DFT results

We ran r2SCAN + SOC on C₂₁H₁₂OS₂ (No. 13) and found that its valence spin splitting is 0.00 meV, its valence spin splitting coefficient α is 0.00 eV Å, its conduction spin splitting is 0.00 meV and its conduction spin splitting coefficient α is 0.00 eV Å.
We ran r2SCAN + SOC on CsAgCeCl₆ (No. 163) and found that its valence spin splitting is 0.00 meV, its valence spin splitting coefficient α is 0.00 eV Å, its conduction spin splitting is 0.00 meV and its conduction spin splitting coefficient α is 0.00 eV Å.
When C8H4O4Zn (P21/c) is calculated with r2SCAN + SOC, the valence spin splitting is 0.00 meV, the valence spin splitting coefficient α is 0.00 eV Å, the conduction spin splitting is 0.00 meV and the conduction spin splitting coefficient α is 0.00 eV Å.
We ran r2SCAN + SOC on C₇H₁₆AgB₁₁N₄ (No. 2) and found that its valence spin splitting is 0.00 meV, its valence spin splitting coefficient α is 0.00 eV Å, its conduction spin splitting is 0.00 meV and its conduction spin splitting coefficient α is 0.00 eV Å.